- Ge1 N4 Si2 (space group P2_1/m), (010) surface plane, slab thickness = 5.9 Å: PBEsol+D3 electron affinity χ 4.48 eV